Fe4Ir in I4/m by DFT-r2SCAN → λ at the reflectance dip 420 nm, reflectance at the dip 51 %
NiP4O12 in C2/c by r2SCAN+U → elastic stiffness C46 -3.9 GPa